Relaxed structures from a DFT study of Mn substituting for Al at the coincidence interface of NiAl(110) with N-terminated wurtzite AlN(000-1)

They can include metastable forms and reference structures, such as a clean host or a free molecule. Learned potentials proposed many of the starting structures, and made any amorphous part.

A slab (Al97MnN44Ni54, net moment 11.7 μB), relaxed in r2SCAN with the first 38 atoms held:
196
Lattice="0 8.0993 0 -11.4542 0 0 0 0 35.66" pbc="T T F"
N -9.78 0.406 13.835
N -4.585 1.871 13.835
N -7.696 2.583 13.781
N -10.831 3.317 13.76
N -2.509 4.079 13.802
N -5.62 4.825 13.829
N -8.712 5.543 13.826
N -0.382 6.274 13.809
N -3.549 7.023 13.772
N -6.683 7.758 13.758
N -1.451 1.138 13.863
Al -2.155 5.847 14.304
Al -3.206 0.655 14.429
Al -6.334 1.389 14.372
Al -9.443 2.183 14.405
Al -10.458 5.036 14.375
Al -5.301 6.611 14.374
Al -1.115 2.923 14.454
Al -4.247 3.633 14.496
Al -7.349 4.309 14.469
Al -8.4 7.311 14.474
Al -0.059 8.02 14.504
Ni -9.267 3.592 16.743
Ni -6.362 7.704 16.664
Ni -3.523 7.71 16.779
Al -7.821 1.606 16.923
Al -4.938 1.633 16.898
Al -2.098 1.623 16.938
Ni -6.432 3.643 16.889
Ni -0.684 3.629 16.87
Ni -3.584 3.658 16.941
Ni -9.199 7.661 16.92
Al -10.706 1.596 16.952
Al -10.674 5.668 17.004
Al -7.819 5.661 16.959
Al -4.978 5.652 16.973
Al -2.094 5.662 17.019
Ni -0.631 7.693 16.954
N -6.326 1.444 6.546
N -4.243 3.665 6.541
N -10.491 5.133 6.515
N -0.078 8.073 6.501
N -3.202 0.723 6.624
N -9.449 2.194 6.63
N -1.124 2.918 6.631
N -7.366 4.394 6.619
N -2.156 5.873 6.639
N -5.283 6.605 6.553
N -8.406 7.347 6.626
Al -9.85 0.407 6.948
Al -1.403 1.104 6.947
Al -4.621 1.936 6.921
Al -5.57 4.859 6.919
Al -0.35 6.331 6.904
Al -6.606 7.797 6.928
Al -7.655 2.588 6.962
Al -10.818 3.434 6.965
Al -2.547 4.087 6.974
Al -8.801 5.559 6.952
Al -3.588 7.039 6.977
N -9.772 0.4 8.892
N -1.465 1.147 8.892
N -4.56 1.859 8.895
N -7.714 2.622 8.901
N -10.828 3.327 8.91
N -2.481 4.087 8.912
N -5.63 4.804 8.892
N -8.729 5.556 8.896
N -0.418 6.29 8.902
N -3.518 7.028 8.92
N -6.675 7.759 8.903
Al -3.197 0.696 9.441
Al -6.317 1.422 9.38
Al -9.447 2.153 9.433
Al -1.121 2.892 9.439
Al -4.247 3.627 9.395
Al -7.361 4.376 9.434
Al -10.489 5.109 9.389
Al -2.142 5.844 9.442
Al -5.292 6.57 9.38
Al -8.406 7.314 9.431
Al -0.08 8.052 9.394
N -6.322 1.446 11.326
N -9.449 2.172 11.346
N -4.25 3.654 11.337
N -10.48 5.123 11.338
N -5.29 6.594 11.326
N -8.425 7.332 11.349
N -0.082 8.081 11.344
N -3.198 0.718 11.366
N -1.13 2.911 11.353
N -7.366 4.388 11.355
N -2.156 5.861 11.37
Al -6.671 7.782 11.837
Al -9.792 0.419 11.903
Al -1.453 1.159 11.92
Al -4.584 1.901 11.886
Al -7.701 2.623 11.862
Al -10.831 3.359 11.855
Al -2.51 4.093 11.883
Al -5.62 4.838 11.889
Al -8.735 5.573 11.894
Al -0.396 6.315 11.871
Al -3.549 7.052 11.851
Ni -9.24 1.586 18.948
Ni -6.388 1.629 18.949
Al -10.67 3.628 18.893
Al -7.84 3.627 18.891
Al -4.98 3.64 18.932
Al -2.098 3.641 18.926
Al -10.669 7.684 18.94
Al -7.79 7.687 18.892
Al -4.976 7.698 18.853
Al -2.121 7.695 18.91
Ni -3.548 1.632 18.979
Ni -0.672 1.608 18.976
Ni -6.403 5.649 19.001
Ni -9.223 5.661 18.995
Ni -3.56 5.67 18.973
Ni -0.651 5.665 18.975
Ni -9.248 3.633 20.928
Ni -0.658 3.637 20.935
Ni -6.387 7.689 20.925
Ni -3.546 7.691 20.929
Al -10.681 1.613 20.962
Al -7.821 1.609 20.963
Al -4.968 1.613 20.968
Al -2.101 1.615 20.975
Ni -6.403 3.638 20.972
Ni -3.535 3.641 20.97
Al -10.681 5.66 20.983
Al -7.825 5.663 20.998
Al -4.965 5.666 20.985
Al -2.098 5.665 20.978
Ni -9.239 7.686 20.974
Ni -0.669 7.69 20.958
Ni -9.255 1.598 22.978
Ni -6.392 1.618 22.976
Ni -3.541 1.62 22.984
Ni -0.654 1.604 22.983
Al -10.679 3.637 22.981
Al -7.842 3.633 22.987
Al -4.972 3.637 22.994
Al -2.077 3.64 22.989
Ni -6.394 5.645 23.002
Ni -9.263 5.672 23.024
Ni -3.532 5.653 22.992
Ni -0.652 5.672 23.005
Al -10.681 7.686 22.991
Al -7.809 7.687 22.996
Al -4.971 7.686 22.984
Al -2.109 7.686 22.985
Al -10.676 1.645 25.017
Al -7.815 1.608 24.991
Al -4.983 1.62 25.018
Al -2.116 1.61 24.962
Ni -9.233 3.637 25.02
Ni -6.434 3.644 25.032
Ni -3.542 3.643 24.997
Ni -0.63 3.634 25.028
Al -7.821 5.672 25.01
Al -4.976 5.67 25.017
Al -2.093 5.674 24.991
Ni -9.257 7.687 25.034
Ni -3.574 7.693 25.027
Ni -0.625 7.691 25.009
Al -10.678 5.626 25.069
Ni -6.394 7.694 25.051
Ni -9.258 1.587 26.943
Ni -0.714 1.633 26.927
Ni -3.527 1.606 27.002
Ni -6.429 1.67 27.021
Al -4.948 3.655 26.994
Al -2.094 3.66 26.96
Ni -9.188 5.716 27.013
Ni -6.446 5.685 27.015
Ni -3.528 5.7 26.993
Ni -0.682 5.687 27.022
Al -2.079 7.702 26.958
Ni -10.605 3.66 27.107
Al -10.637 7.695 27.105
Al -7.822 7.747 27.113
Al -5.028 7.715 27.133
Al -7.942 3.576 27.151
Al -10.77 1.808 28.828
Ni -3.483 3.68 28.908
Ni -0.821 3.674 28.878
Ni -6.224 3.795 28.89
Ni -3.403 7.68 28.891
Ni -0.735 7.727 28.89
Al -10.667 5.52 28.961
Al -7.897 5.471 29.049
Mn -4.954 1.61 29.128
Al -4.9 5.73 29.095
Al -2.119 1.639 29.153
Al -2.082 5.691 29.176

A slab (Al97MnN44Ni54, net moment 11.3 μB), relaxed in r2SCAN with the first 38 atoms held:
196
Lattice="0 8.0993 0 -11.4542 0 0 0 0 35.66" pbc="T T F"
N -9.78 0.406 13.835
N -4.585 1.871 13.835
N -7.696 2.583 13.781
N -10.831 3.317 13.76
N -2.509 4.079 13.802
N -5.62 4.825 13.829
N -8.712 5.543 13.826
N -0.382 6.274 13.809
N -3.549 7.023 13.772
N -6.683 7.758 13.758
N -1.451 1.138 13.863
Al -2.155 5.847 14.304
Al -3.206 0.655 14.429
Al -6.334 1.389 14.372
Al -9.443 2.183 14.405
Al -10.458 5.036 14.375
Al -5.301 6.611 14.374
Al -1.115 2.923 14.454
Al -4.247 3.633 14.496
Al -7.349 4.309 14.469
Al -8.4 7.311 14.474
Al -0.059 8.02 14.504
Ni -9.267 3.592 16.743
Ni -6.362 7.704 16.664
Ni -3.523 7.71 16.779
Al -7.821 1.606 16.923
Al -4.938 1.633 16.898
Al -2.098 1.623 16.938
Ni -6.432 3.643 16.889
Ni -0.684 3.629 16.87
Ni -3.584 3.658 16.941
Ni -9.199 7.661 16.92
Al -10.706 1.596 16.952
Al -10.674 5.668 17.004
Al -7.819 5.661 16.959
Al -4.978 5.652 16.973
Al -2.094 5.662 17.019
Ni -0.631 7.693 16.954
N -6.326 1.444 6.547
N -4.243 3.665 6.541
N -10.492 5.133 6.516
N -0.078 8.073 6.501
N -3.202 0.722 6.624
N -9.449 2.194 6.63
N -1.124 2.918 6.631
N -7.367 4.394 6.619
N -2.156 5.873 6.64
N -5.283 6.605 6.552
N -8.406 7.347 6.626
Al -9.85 0.407 6.949
Al -1.402 1.105 6.947
Al -4.621 1.936 6.921
Al -5.57 4.859 6.919
Al -0.35 6.331 6.905
Al -6.606 7.796 6.928
Al -7.655 2.588 6.962
Al -10.818 3.434 6.965
Al -2.547 4.087 6.974
Al -8.801 5.559 6.953
Al -3.589 7.039 6.976
N -9.772 0.4 8.893
N -1.465 1.147 8.892
N -4.56 1.859 8.895
N -7.714 2.622 8.902
N -10.828 3.327 8.91
N -2.481 4.087 8.912
N -5.63 4.804 8.892
N -8.729 5.556 8.896
N -0.418 6.29 8.902
N -3.518 7.028 8.92
N -6.676 7.759 8.904
Al -3.197 0.696 9.441
Al -6.317 1.422 9.38
Al -9.447 2.153 9.433
Al -1.122 2.893 9.439
Al -4.247 3.627 9.395
Al -7.361 4.376 9.435
Al -10.489 5.109 9.389
Al -2.142 5.844 9.442
Al -5.292 6.57 9.38
Al -8.406 7.314 9.431
Al -0.08 8.052 9.394
N -6.322 1.446 11.326
N -9.449 2.172 11.346
N -4.25 3.654 11.337
N -10.48 5.123 11.338
N -5.29 6.594 11.326
N -8.425 7.333 11.349
N -0.082 8.081 11.344
N -3.198 0.718 11.366
N -1.13 2.911 11.353
N -7.366 4.388 11.355
N -2.156 5.861 11.37
Al -6.671 7.782 11.837
Al -9.792 0.419 11.903
Al -1.453 1.158 11.92
Al -4.584 1.901 11.886
Al -7.701 2.623 11.862
Al -10.831 3.359 11.855
Al -2.51 4.093 11.883
Al -5.62 4.839 11.889
Al -8.735 5.573 11.894
Al -0.396 6.315 11.871
Al -3.549 7.051 11.851
Ni -9.24 1.586 18.944
Ni -6.388 1.629 18.948
Al -10.67 3.629 18.892
Al -7.84 3.629 18.891
Al -4.98 3.641 18.932
Al -2.098 3.642 18.925
Al -10.669 7.684 18.941
Al -7.789 7.686 18.893
Al -4.976 7.698 18.854
Al -2.121 7.694 18.911
Ni -3.549 1.633 18.975
Ni -0.672 1.609 18.97
Ni -6.403 5.649 19.006
Ni -9.224 5.662 18.998
Ni -3.56 5.671 18.976
Ni -0.651 5.666 18.978
Ni -9.249 3.632 20.927
Ni -0.659 3.637 20.933
Ni -6.387 7.688 20.926
Ni -3.545 7.69 20.931
Al -10.681 1.612 20.958
Al -7.821 1.609 20.958
Al -4.968 1.613 20.963
Al -2.102 1.614 20.969
Ni -6.404 3.638 20.971
Ni -3.534 3.642 20.969
Al -10.682 5.66 20.989
Al -7.827 5.662 21.002
Al -4.964 5.666 20.99
Al -2.096 5.665 20.984
Ni -9.24 7.687 20.975
Ni -0.669 7.689 20.96
Ni -9.254 1.597 22.969
Ni -6.391 1.619 22.967
Ni -3.54 1.618 22.973
Ni -0.657 1.601 22.972
Al -10.68 3.637 22.98
Al -7.842 3.634 22.985
Al -4.971 3.638 22.992
Al -2.074 3.64 22.985
Ni -6.396 5.645 23.009
Ni -9.265 5.671 23.035
Ni -3.53 5.652 23.005
Ni -0.65 5.67 23.023
Al -10.683 7.684 22.992
Al -7.809 7.686 22.997
Al -4.97 7.684 22.987
Al -2.109 7.684 22.986
Al -10.677 1.643 24.997
Al -7.815 1.607 24.985
Al -4.987 1.622 25.004
Al -2.11 1.612 24.952
Ni -9.234 3.632 25.011
Ni -6.437 3.648 25.03
Ni -3.53 3.644 24.988
Ni -0.633 3.636 25.031
Al -7.823 5.672 25.027
Al -4.973 5.673 25.025
Al -2.094 5.678 25.011
Ni -9.259 7.687 25.029
Ni -3.563 7.695 25.032
Ni -0.634 7.689 25.017
Al -10.678 5.624 25.088
Ni -6.397 7.693 25.053
Ni -9.271 1.59 26.924
Ni -0.696 1.646 26.904
Ni -3.523 1.615 26.953
Ni -6.43 1.67 27.026
Al -4.942 3.665 26.966
Al -2.101 3.67 26.974
Ni -9.188 5.72 27.04
Ni -6.437 5.67 27.045
Ni -3.534 5.718 27.025
Ni -0.684 5.695 27.049
Al -2.084 7.712 26.998
Al -7.942 3.571 27.144
Ni -10.597 3.672 27.102
Al -10.638 7.698 27.092
Al -7.829 7.744 27.108
Al -5.038 7.717 27.115
Al -10.76 1.806 28.825
Ni -6.202 3.735 28.885
Ni -3.514 3.651 28.901
Ni -0.796 3.653 28.865
Ni -3.492 7.762 28.899
Ni -0.696 7.779 28.893
Al -4.926 1.657 29.022
Al -10.686 5.549 28.995
Al -2.113 1.652 29.147
Al -7.892 5.435 29.062
Al -4.885 5.712 29.114
Mn -2.085 5.718 29.259

A slab (Al97MnN44Ni54, net moment 0.2 μB), relaxed in r2SCAN with the first 38 atoms held:
196
Lattice="0 8.0993 0 -11.4542 0 0 0 0 35.66" pbc="T T F"
N -9.78 0.406 13.835
N -4.585 1.871 13.835
N -7.696 2.583 13.781
N -10.831 3.317 13.76
N -2.509 4.079 13.802
N -5.62 4.825 13.829
N -8.712 5.543 13.826
N -0.382 6.274 13.809
N -3.549 7.023 13.772
N -6.683 7.758 13.758
N -1.451 1.138 13.863
Al -2.155 5.847 14.304
Al -3.206 0.655 14.429
Al -6.334 1.389 14.372
Al -9.443 2.183 14.405
Al -10.458 5.036 14.375
Al -5.301 6.611 14.374
Al -1.115 2.923 14.454
Al -4.247 3.633 14.496
Al -7.349 4.309 14.469
Al -8.4 7.311 14.474
Al -0.059 8.02 14.504
Ni -9.267 3.592 16.743
Ni -6.362 7.704 16.664
Ni -3.523 7.71 16.779
Al -7.821 1.606 16.923
Al -4.938 1.633 16.898
Al -2.098 1.623 16.938
Ni -6.432 3.643 16.889
Ni -0.684 3.629 16.87
Ni -3.584 3.658 16.941
Ni -9.199 7.661 16.92
Al -10.706 1.596 16.952
Al -10.674 5.668 17.004
Al -7.819 5.661 16.959
Al -4.978 5.652 16.973
Al -2.094 5.662 17.019
Ni -0.631 7.693 16.954
Mn -2.837 2.408 5.209
N -3.186 0.813 6.398
N -1.232 2.912 6.402
N -4.142 3.595 6.37
N -10.513 5.125 6.519
N -5.258 6.603 6.535
N -6.333 1.44 6.566
N -9.473 2.209 6.612
N -7.332 4.388 6.593
N -8.412 7.332 6.622
N -0.081 8.096 6.551
N -2.161 5.922 6.661
Al -10.93 3.404 6.871
Al -5.506 4.83 6.85
Al -8.802 5.533 6.944
Al -0.347 6.35 6.93
Al -3.566 7.157 6.888
Al -6.607 7.784 6.925
Al -9.841 0.414 6.97
Al -1.416 1.129 7.015
Al -4.642 1.894 7.01
Al -7.665 2.585 6.965
Al -2.497 4.143 7.074
N -5.599 4.781 8.837
N -9.766 0.399 8.904
N -1.462 1.147 8.927
N -4.566 1.874 8.923
N -7.723 2.623 8.9
N -10.853 3.319 8.861
N -8.724 5.546 8.883
N -0.418 6.29 8.914
N -3.512 7.056 8.876
N -6.672 7.745 8.899
N -2.498 4.099 8.953
Al -5.274 6.561 9.339
Al -6.33 1.416 9.379
Al -9.462 2.164 9.421
Al -7.344 4.374 9.413
Al -10.491 5.09 9.366
Al -2.153 5.87 9.446
Al -8.405 7.305 9.428
Al -0.077 8.055 9.409
Al -3.195 0.702 9.45
Al -1.123 2.893 9.451
Al -4.248 3.626 9.451
N -6.327 1.442 11.326
N -9.453 2.176 11.34
N -7.357 4.389 11.341
N -10.478 5.117 11.326
N -5.285 6.587 11.305
N -8.423 7.327 11.347
N -3.203 0.719 11.372
N -1.13 2.916 11.361
N -4.255 3.655 11.362
N -2.159 5.87 11.372
N -0.078 8.079 11.354
Al -6.669 7.775 11.829
Al -9.788 0.42 11.901
Al -1.452 1.158 11.919
Al -4.591 1.897 11.893
Al -7.703 2.624 11.855
Al -10.832 3.36 11.859
Al -2.508 4.099 11.886
Al -5.622 4.844 11.898
Al -8.734 5.569 11.887
Al -0.392 6.313 11.868
Al -3.553 7.054 11.855
Ni -9.24 1.586 18.949
Al -10.67 3.628 18.892
Al -7.84 3.628 18.891
Al -4.98 3.64 18.932
Al -2.098 3.641 18.925
Al -10.669 7.685 18.941
Al -7.79 7.687 18.893
Al -4.976 7.699 18.853
Al -2.121 7.695 18.911
Ni -6.389 1.63 18.951
Ni -3.548 1.632 18.979
Ni -0.671 1.609 18.975
Ni -6.404 5.65 19.002
Ni -9.223 5.661 18.995
Ni -3.561 5.671 18.97
Ni -0.651 5.666 18.973
Ni -9.249 3.633 20.929
Ni -0.656 3.636 20.931
Ni -6.388 7.689 20.926
Ni -3.546 7.692 20.929
Al -10.68 1.613 20.965
Al -7.823 1.609 20.965
Al -4.968 1.613 20.968
Al -2.101 1.614 20.976
Ni -6.406 3.637 20.971
Ni -3.535 3.641 20.969
Al -10.68 5.66 20.984
Al -7.826 5.663 20.997
Al -4.966 5.666 20.984
Al -2.096 5.666 20.975
Ni -9.24 7.687 20.976
Ni -0.667 7.692 20.962
Ni -9.258 1.597 22.985
Ni -6.393 1.617 22.973
Ni -3.541 1.619 22.99
Ni -0.652 1.602 22.991
Al -10.678 3.635 22.98
Al -7.843 3.633 22.989
Al -4.973 3.636 22.99
Al -2.074 3.639 22.978
Ni -6.401 5.644 23.005
Ni -9.261 5.672 23.027
Ni -3.533 5.652 22.986
Ni -0.648 5.671 23.003
Al -10.682 7.686 22.995
Al -7.81 7.686 22.999
Al -4.972 7.686 22.983
Al -2.108 7.685 22.981
Al -10.693 1.649 25.041
Al -7.812 1.607 24.99
Al -4.974 1.621 25.028
Al -2.107 1.61 24.969
Ni -9.235 3.632 25.016
Ni -6.434 3.647 25.028
Ni -3.529 3.64 24.976
Ni -0.642 3.636 25.013
Al -7.824 5.672 25.031
Al -4.978 5.671 25.005
Al -2.096 5.675 24.983
Ni -9.259 7.69 25.032
Ni -6.392 7.695 25.049
Ni -3.563 7.694 25.015
Ni -0.636 7.692 25.009
Al -10.671 5.624 25.065
Ni -9.248 1.582 26.935
Ni -3.488 1.612 27.011
Ni -0.742 1.626 26.974
Ni -6.426 1.672 27.029
Al -4.934 3.662 26.963
Al -2.095 3.657 26.961
Ni -9.203 5.717 27.049
Ni -6.421 5.675 27.046
Ni -3.539 5.705 26.965
Ni -0.683 5.685 26.984
Al -2.092 7.702 26.984
Al -7.939 3.574 27.141
Ni -10.621 3.65 27.097
Al -10.646 7.697 27.083
Al -7.82 7.735 27.108
Al -5.022 7.72 27.109
Al -10.765 1.836 28.818
Ni -6.198 3.74 28.886
Ni -3.509 3.714 28.88
Ni -0.832 3.693 28.88
Ni -3.492 7.747 28.89
Ni -0.69 7.741 28.871
Al -4.885 1.681 29.016
Al -10.724 5.525 28.963
Al -7.889 5.436 29.056
Al -4.877 5.724 29.09
Al -2.097 5.733 29.142
